{"formula": "wurtzite aluminum nitride", "sg": "P63mc", "case": "substitutional Sc on the Al site paired with substitutional Ca on the Al site, charge 0, spin 1/2, about C1 symmetry, nucleus: N with 3 Al at 1.90 to 1.93 Å and 1 Ca at 2.23 Å, with the most spin", "xc": "HSE06 hybrid DFT", "¹⁴N Fermi contact hyperfine constant [MHz]": 23.4, "¹⁴N dipolar HFCC A_dip (A∥ = A_iso + 2A_dip) [MHz]": 35.7, "¹⁴N NQCC [MHz]": 5.12, "EFG asymmetry (V_xx − V_yy)/V_zz": 0.01, "net spin within the atom's Voronoi cell [electrons]": 0.751, "s-orbital spin population in the atom's PAW sphere [electrons]": 0.018}